At the r²SCAN+rVV10 level, ZrCp(NMe2)3 adsorbed on amorphous InGaZnO4 with 6.9 OH per nm² (coverage 0.86 per nm², intact) (remark: not checked against measurements; one small patch, and a learned potential made the glass; the surface is metastable, as it has a lower form; at best metastable, as a reacted form is lower in r2SCAN+rVV10) shows an adsorption energy (negative if bound) of -1.71 eV.